Calculated properties

| crystal | system | functional | remark | result |
|---|---|---|---|---|
| amorphous Al₀.₄₈La₀.₂₃B₀.₁₆Si₀.₁₃O₀.₉₃N₀.₄₂ | - | r²SCAN | a learned potential made the glass | static dielectric constant 12.238 |
| amorphous Hf₁₈.₁₈N₁₈.₁₈O₄₅.₄₅Si₁₈.₁₈ | Al-on-Si substitution, mean over sites, Fermi level at the valence band's top, against fcc Al and Si | r²SCAN | the same calculation in HSE06 failed its lab check in oxides; a learned potential made the glass | formation energy (charge 0) 1.25 eV; formation energy (charge -1) 1.70 eV |
| amorphous Si35Ge34Te31 | - | r²SCAN+rVV10 | a learned potential made the glass | harmonic heat capacity (100 K) 0.197 J/(g K); harmonic heat capacity (150 K) 0.246 J/(g K); harmonic heat capacity (200 K) 0.276 J/(g K); harmonic heat capacity (250 K) 0.294 J/(g K); harmonic heat capacity (300 K) 0.305 J/(g K); harmonic heat capacity (400 K) 0.318 J/(g K) |
| amorphous TiO₂-Nb₂O₅-SiO₂ (molar ratio 82.2:11.1:6.7) | - | r²SCAN+rVV10 | a learned potential made the glass | mean Born charge (Nb) 6.37 e; mean Born charge (O) -2.57 e; mean Born charge (Si) 4.25 e; mean Born charge (Ti) 5.27 e |